First-principles data

1. AuSbAs<sub>2</sub> [I-42d]: hybrid DFT (HSE06) density of electronic states g(E) within roughly 0.2 eV on either side of the Fermi level 0.090 states/eV per atom
2. SrAg<sub>2</sub>GaSn [I4mm], using the SrAg<sub>2</sub>GaGe cell parameters: hybrid DFT (HSE06) density of electronic states g(E) within roughly 0.2 eV on either side of the Fermi level 0.330 states/eV per atom
3. Al<sub>2</sub>ScSn [P4/mmm]: hybrid DFT (HSE06) density of electronic states g(E) within roughly 0.2 eV on either side of the Fermi level 0.449 states/eV per atom
4. Nb<sub>2</sub>FeMn [Fm-3m]: DFT (r2SCAN) density of electronic states g(E) within roughly 0.2 eV on either side of the Fermi level 0.711 states/eV per atom, mean Fermi speed 3.349 10⁵ m/s, degree of spin polarisation around E<sub>F</sub> 40.02 %, largest on-site spin moment 1.827 Bohr magnetons
5. LiCaRuGa<sub>3</sub> [R3m], +1.5% (0001) biaxial strain, out-of-plane dimension fixed: DFT (r2SCAN) density of electronic states g(E) within roughly 0.2 eV on either side of the Fermi level 0.599 states/eV per atom, average in-plane stress (tensile positive) 2.510 GPa
6. CuZn3Te4 [P-43m], -1% biaxial strain in the (110) plane: DFT (r2SCAN) density of electronic states g(E) within roughly 0.2 eV on either side of the Fermi level 0.490 states/eV per atom, strain energy 1.387 meV per atom, average in-plane stress (tensile positive) -0.847 GPa
7. PdSn [P6<sub>3</sub>/mmc]: hybrid DFT (HSE06) density of electronic states g(E) within roughly 0.2 eV on either side of the Fermi level 0.340 states/eV per atom, mean Fermi speed 10.51 10⁵ m/s
8. Ag<sub>5</sub>Pt [Cmmm]: hybrid DFT (HSE06) density of electronic states g(E) within roughly 0.2 eV on either side of the Fermi level 0.221 states/eV per atom